Calculated properties

1. a Si vacancy with added 2 H near the interface of HfO2/SiO2 on Si(001), 3.0 Å into the Si from interface 1, the upper (001) face of Si against SiO2: HSE06 (remark: one site in one model; this method missed its lab check) one third of the trace of the 29Si hyperfine tensor A, atom with the most spin, charge state +1 -110.7 MHz
2. V_C near the interface of SiO2 on the polar faces of 4H-SiC, model 3, 4H-SiC(000-1) C face against SiO2, interface 2, 3.2 Å into the 4H-SiC, 4 Si nearest neighbours: HSE06 (remark: one site in one model; this method missed its lab check) one third of the trace of the 29Si hyperfine tensor A, atom with the most spin, charge state +1 -119.3 MHz
3. O vacancy near the interface of SiO2 on Si0.75Ge0.25(110) strained to Si, 5.1 Å from interface 1 in a-SiO2, coordinated by 2 Si: HSE06 (remark: one site in one model; the carrier is trapped on other atoms nearby; its rebonding leaves an atom further out short of a bond; the defect moves or rebonds away from this site; this method missed its lab check) one third of the trace of the 29Si hyperfine tensor A, atom with the most spin, charge state +1 -214.6 MHz